## electron-impact dissociative attachment of SiCl(OH)3 gas forming Si(OH)3 and Cl⁻
CCSD(T)//ωB97X-D3(BJ) results
remark: not checked against measurements
thermochemical threshold at 0 K: 1.57 eV

## gas-phase ion-pair formation e⁻ + GeMe2F → GeMeF⁺ + CH3⁻ + e⁻
ωB97M-V//ωB97X-D3(BJ) results
remark: not checked against measurements
thermochemical threshold at 0 K: 10.55 eV

## gas-phase dissociative electron attachment e⁻ + SbMe → Sb⁻ + CH3
ωB97M-V//ωB97X-D3(BJ) results
remark: not checked against measurements
thermochemical threshold at 0 K: 1.05 eV

## gas-phase dissociative ionization e⁻ + α-terpinene → C9H13⁺ (SMILES C[CH]C1=CC=C(C)CC1) + CH3 + 2 e⁻, parent molecule: 1-isopropyl-4-methyl-1,3-cyclohexadiene
CCSD(T)//ωB97X-D3(BJ) results
thermochemical threshold at 0 K: 9.26 eV

## electron-impact dissociative attachment of NbCl5(PH3) gas forming NbCl4(PH3) and Cl⁻
ωB97M-V//ωB97X-D3(BJ) results
remark: not checked against measurements
thermochemical threshold at 0 K: -0.83 eV

## EI fragmentation AlH(OH2) + e⁻ → [H2O]⁺ + AlH + 2e⁻ (gas phase)
ωB97M-V//ωB97X-D3(BJ) results
remark: not checked against measurements; a structure keeps a stray imaginary mode
thermochemical threshold at 0 K: 12.84 eV

## gas-phase dissociative ionization e⁻ + RuCpH(CO) → RuCp(CO)⁺ + H + 2 e⁻
ωB97M-V//ωB97X-D3(BJ) results
remark: not checked against measurements
thermochemical threshold at 0 K: 9.37 eV

## the gas-phase dissociative electron attachment e⁻ + MoF5(NHMe) → MoF5 + NHMe⁻
ωB97M-V//ωB97X-D3(BJ) results
remark: not checked against measurements
thermochemical threshold at 0 K: 1.59 eV